Simulation summary

Formula & System & Method & Remark & Result \\
\hline
a-In–Ga–Zn–O with cation ratio In:Ga:Zn = 5:1:3 & O atom (bonded to 2 In and 2 Zn; 3.76 Å from the defect) at interstitial H (charge -1; as a hydroxyl; nearest metals Zn at 2.3 Å, Zn at 2.4 Å, In at 2.5 Å, Zn at 2.7 Å and Ga at 2.8 Å) & HSE06 on r²SCAN geometries & such values missed their lab check; a learned potential made the glass; the structure isn't a minimum in HSE06; it may ionize in a larger cell; metals trap two of the electrons, and in HSE06 such forms are almost never as stable as charge +1; includes a lasting rearrangement of the glass; the sign means little, as η is near 1 & ¹⁷O NMR quadrupolar coupling parameter C_Q -1.60 MHz \\
a-In–Ga–Zn–O with cation ratio In:Ga:Zn = 3:1:2 & O atom (bonded to 1 In and 2 Ga; 2.80 Å from the defect) at an O vacancy holding two H (charge 0; as two H on metals; the missing O was bonded to 2 In, 1 Ga and 1 Zn; nearest metals In at 2.0 Å, In at 2.2 Å, Ga at 2.3 Å, Zn at 2.8 Å and Ga at 3.3 Å) & LAK on r²SCAN geometries & such values missed their lab check; a learned potential made the glass; includes a lasting rearrangement of the glass & ¹⁷O NMR quadrupolar coupling parameter C_Q 5.04 MHz \\
amorphous GaZnO_x (Ga/Zn = 5/1) & O atom (bonded to 3 Ga; 3.27 Å from the defect) at interstitial H (charge -1; as H on metal; nearest metals Zn at 1.7 Å, Ga at 1.7 Å, Ga at 2.6 Å, Ga at 2.6 Å and Ga at 3.3 Å) & r2SCAN & such values missed their lab check; a learned potential made the glass; usually not the lowest form at this charge & ¹⁷O NMR quadrupolar coupling parameter C_Q 5.66 MHz; quadrupolar asymmetry 0.17 \\
Ga2O3 in the amorphous phase & O atom (bonded to 3 Ga; 2.59 Å from the defect) (the lower in coupling of 2 such) at an O vacancy holding one H (charge -1; as H on metal; the missing O was bonded to 3 Ga; nearest metals Ga at 1.9 Å, Ga at 2.0 Å, Ga at 2.2 Å, Ga at 3.0 Å and Ga at 3.2 Å) & r2SCAN & such values missed their lab check; a learned potential made the glass; metals trap two of the electrons & ¹⁷O NMR quadrupolar coupling parameter C_Q 4.97 MHz; quadrupolar asymmetry 0.45 \\
amorphous Ga-Zn oxide (Ga:Zn = 1:1) & O atom (bonded to 1 Ga and 3 Zn; 3.74 Å from the defect) at interstitial H (charge -1; as a hydroxyl; nearest metals Zn at 2.4 Å, Zn at 2.5 Å, Ga at 2.6 Å, Ga at 2.7 Å and Zn at 2.7 Å) & r2SCAN & such values missed their lab check; a learned potential made the glass; metals trap two of the electrons; includes a lasting rearrangement of the glass; the sign means little, as η is near 1 & ¹⁷O NMR quadrupolar coupling parameter C_Q 2.48 MHz; quadrupolar asymmetry 0.94 \\
amorphous In-Ga-Zn oxide (In:Ga:Zn = 1:1:4) & O atom (bonded to 1 In, 1 Ga and 2 Zn; 3.95 Å from the defect) at an O vacancy (charge +2; the missing O was bonded to 1 In, 1 Ga and 2 Zn; nearest metals Zn at 2.1 Å, Zn at 2.3 Å, Ga at 2.3 Å, In at 2.6 Å and Ga at 2.9 Å) & r2SCAN & such values missed their lab check; a learned potential made the glass & ¹⁷O NMR quadrupolar coupling parameter C_Q -2.54 MHz; quadrupolar asymmetry 0.43 \\
a-In–Ga–Zn–O with cation ratio In:Ga:Zn = 3:2:1 & O atom (bonded to 3 In and 1 Ga; 3.59 Å from the defect) at interstitial H (charge -1; as H on metal; nearest metals In at 1.8 Å, Ga at 2.4 Å, Ga at 2.9 Å, In at 2.9 Å and Zn at 3.0 Å) & HSE06 on r²SCAN geometries & such values missed their lab check; a learned potential made the glass; usually not the lowest form at this charge & ¹⁷O NMR quadrupolar coupling parameter C_Q 2.80 MHz \\
amorphous InGaO_x (In/Ga = 1/2) & O atom (bonded to 1 In and 3 Ga; to 1 In and 2 Ga without the defect; 2.40 Å from the defect) at an O vacancy with one H 2.7 Å away (charge -1; as H on metal; the missing O was bonded to 1 In and 2 Ga; the metals nearest to the vacant site are Ga at 0.8 Å, In at 2.3 Å, Ga at 2.8 Å, Ga at 3.2 Å and Ga at 3.5 Å) & r2SCAN & such values missed their lab check; a learned potential made the glass; metals trap two of the electrons, and in HSE06 such forms are almost never as stable as charge +1 & ¹⁷O NMR quadrupolar coupling parameter C_Q 4.39 MHz; quadrupolar asymmetry 0.37 \\
amorphous In-Ga oxide (In:Ga = 2:1) & O atom (bonded to 2 In and 2 Ga; 3.99 Å from the defect) at interstitial H (charge -1; as a hydroxyl; nearest metals In at 2.6 Å, In at 2.6 Å, In at 2.6 Å, Ga at 2.8 Å and In at 2.9 Å) & HSE06 on r²SCAN geometries & such values missed their lab check; a learned potential made the glass; it may ionize in a larger cell; metals trap two of the electrons, and in HSE06 such forms are almost never as stable as charge +1 & ¹⁷O NMR quadrupolar coupling parameter C_Q 2.42 MHz \\
a-In–Ga–Zn–O with cation ratio In:Ga:Zn = 1:4:1 & O atom (bonded to 1 In, 1 Ga and 1 Zn; 3.00 Å from the defect) at an O vacancy (charge 0; the missing O was bonded to 1 In and 2 Ga; nearest metals Ga at 1.3 Å, In at 1.9 Å, Ga at 2.0 Å, Zn at 3.3 Å and Ga at 3.4 Å) & r2SCAN & such values missed their lab check; a learned potential made the glass & ¹⁷O NMR quadrupolar coupling parameter C_Q 5.28 MHz; quadrupolar asymmetry 0.39 \\
amorphous InZnO_x (In/Zn = 2/1) & O atom (bonded to 4 In; to 3 In without the defect; 3.72 Å from the defect) at an O vacancy (charge +2; the missing O was bonded to 4 In; nearest metals In at 2.4 Å, In at 2.4 Å, In at 2.7 Å, In at 2.9 Å and Zn at 3.6 Å) & LAK on r²SCAN geometries & such values missed their lab check; a learned potential made the glass & ¹⁷O NMR quadrupolar coupling parameter C_Q 1.96 MHz \\
a-In–Ga–Zn–O with cation ratio In:Ga:Zn = 1:2:1 & O atom (neighbours Ga at 1.85 Å (which has 4 O), Ga at 1.87 Å (4 O), Zn at 1.92 Å (3 O); 2.66 Å from the defect) at an O vacancy holding one H (charge +1; as H on metal; the missing O was bonded to 2 In, 1 Ga and 1 Zn; nearest metals Zn at 2.0 Å, In at 2.2 Å, In at 2.3 Å, Ga at 2.5 Å and In at 3.3 Å) & r2SCAN & such values missed their lab check; a learned potential made the glass & ¹⁷O NMR quadrupolar coupling parameter C_Q 4.54 MHz; quadrupolar asymmetry 0.78 \\
low-density amorphous InGaZnO4 (5.53 g/cm³) & O atom (bonded to 1 In, 1 Ga and 2 Zn; to 1 Ga and 2 Zn without the defect; 2.86 Å from the defect) at an O vacancy (charge +2; the missing O was bonded to 1 In, 1 Ga and 2 Zn; nearest metals Zn at 1.5 Å, Ga at 2.3 Å, In at 2.4 Å, Ga at 3.2 Å and Zn at 3.3 Å) & LAK on r²SCAN geometries & such values missed their lab check; a learned potential made the glass & ¹⁷O NMR quadrupolar coupling parameter C_Q 5.35 MHz \\
amorphous Ga-Zn oxide (Ga:Zn = 1:5) & O atom (bonded to 4 Zn; 3.07 Å from the defect) at interstitial H (charge -1; as a hydroxyl; nearest metals Zn at 2.2 Å, Zn at 2.4 Å, Zn at 2.4 Å, Zn at 2.4 Å and Zn at 2.8 Å) & HSE06 on r²SCAN geometries & such values missed their lab check; a learned potential made the glass; it may ionize in a larger cell; metals trap two of the electrons, and in HSE06 such forms are almost never as stable as charge +1; includes a lasting rearrangement of the glass & ¹⁷O NMR quadrupolar coupling parameter C_Q -3.08 MHz \\
amorphous In-Ga-Zn oxide (In:Ga:Zn = 10:1:1) & O atom (bonded to 2 Ga and 1 Zn; 2.69 Å from the defect) at interstitial H (charge +1; as a hydroxyl; nearest metals Zn at 2.5 Å, In at 2.7 Å, In at 2.8 Å, In at 2.8 Å and In at 3.4 Å) & LAK on r²SCAN geometries & such values missed their lab check; a learned potential made the glass & ¹⁷O NMR quadrupolar coupling parameter C_Q 3.38 MHz \\
a-In–Ga–Zn–O with cation ratio In:Ga:Zn = 2:1:2 & O atom (bonded to 1 In, 1 Ga and 1 Zn; 2.99 Å from the defect) at two interstitial H from a split H2 (charge 0; as one H on metal and a hydroxyl; the metals nearest to either H are Zn at 1.6 Å, In at 2.7 Å, In at 2.8 Å, Zn at 2.8 Å and In at 3.1 Å) & HSE06 on r²SCAN geometries & such values missed their lab check; a learned potential made the glass & ¹⁷O NMR quadrupolar coupling parameter C_Q 4.99 MHz \\
amorphous InGaO_x (In/Ga = 1/1) & O atom (bonded to 3 In; 3.30 Å from the defect) at an O vacancy (charge +2; the missing O was bonded to 2 In and 1 Ga; nearest metals In at 2.3 Å, In at 2.4 Å, Ga at 3.3 Å, In at 3.4 Å and In at 3.6 Å) & LAK on r²SCAN geometries & such values missed their lab check; a learned potential made the glass & ¹⁷O NMR quadrupolar coupling parameter C_Q 5.23 MHz \\
a-In–Ga–Zn–O with cation ratio In:Ga:Zn = 1:3:6 & O atom (bonded to 2 Ga and 2 Zn; 2.96 Å from the defect) at interstitial H (charge +1; as a hydroxyl; nearest metals Zn at 2.3 Å, Zn at 2.4 Å, Zn at 2.5 Å, Zn at 2.6 Å and In at 2.8 Å) & LAK on r²SCAN geometries & such values missed their lab check; a learned potential made the glass; includes a lasting rearrangement of the glass & ¹⁷O NMR quadrupolar coupling parameter C_Q -2.14 MHz \\
amorphous InGaO_x (In/Ga = 1/5) & O atom (bonded to 1 In and 2 Ga; 3.72 Å from the defect) at interstitial H (charge -1; as a hydroxyl; nearest metals Ga at 2.5 Å, Ga at 2.6 Å, Ga at 2.8 Å, Ga at 3.0 Å and Ga at 3.2 Å) & LAK on r²SCAN geometries & such values missed their lab check; a learned potential made the glass; metals trap two of the electrons, and in HSE06 such forms are almost never as stable as charge +1; includes a lasting rearrangement of the glass & ¹⁷O NMR quadrupolar coupling parameter C_Q 5.34 MHz \\
amorphous In-Ga-Zn oxide (In:Ga:Zn = 5:1:6) & O atom (bonded to 2 In and 1 Zn; to 2 In and 2 Zn without the defect; 2.60 Å from the defect) at interstitial H (charge -1; as H on metal; nearest metals Zn at 1.6 Å, In at 2.0 Å, Zn at 2.4 Å, Zn at 2.6 Å and Zn at 3.2 Å) & r2SCAN & such values missed their lab check; a learned potential made the glass; usually not the lowest form at this charge; includes a lasting rearrangement of the glass & ¹⁷O NMR quadrupolar coupling parameter C_Q 3.96 MHz; quadrupolar asymmetry 0.83 \\
amorphous In-Ga-Zn oxide (In:Ga:Zn = 2:3:1) & O atom (bonded to 4 In; 2.59 Å from the defect) at an O vacancy holding one H (charge +1; as H on metal; the missing O was bonded to 3 In and 1 Ga; nearest metals In at 2.3 Å, In at 2.4 Å, Ga at 2.4 Å, In at 2.5 Å and Ga at 2.8 Å) & HSE06 on r²SCAN geometries & such values missed their lab check; a learned potential made the glass; the sign means little, as η is near 1 & ¹⁷O NMR quadrupolar coupling parameter C_Q -2.70 MHz \\
amorphous GaZnO_x (Ga/Zn = 2/1) & O atom (bonded to 2 Ga and 1 Zn; 2.75 Å from the defect) at an O vacancy (charge 0; the missing O was bonded to 2 Ga and 1 Zn; nearest metals Ga at 1.5 Å, Ga at 1.6 Å, Zn at 1.6 Å, Zn at 3.7 Å and Ga at 3.8 Å) & r2SCAN & such values missed their lab check; a learned potential made the glass & ¹⁷O NMR quadrupolar coupling parameter C_Q 5.28 MHz; quadrupolar asymmetry 0.23 \\
a-In–Ga–Zn–O with cation ratio In:Ga:Zn = 3:1:1 & O atom (bonded to 4 In; 2.86 Å from the defect) at interstitial H (charge +1; as a hydroxyl; nearest metals In at 2.3 Å, In at 2.6 Å, In at 2.7 Å, In at 2.9 Å and In at 3.3 Å) & r2SCAN & such values missed their lab check; a learned potential made the glass; includes a lasting rearrangement of the glass; the sign means little, as η is near 1 & ¹⁷O NMR quadrupolar coupling parameter C_Q 2.15 MHz; quadrupolar asymmetry 0.90 \\
amorphous In2O3 & O atom (bonded to 3 In at 2.09 to 2.15 Å), defect-free, quenched sample 5 & r²SCAN with semicore states & such values missed their lab check; a learned potential made the glass & ¹⁷O NMR quadrupolar coupling parameter C_Q 4.55 MHz \\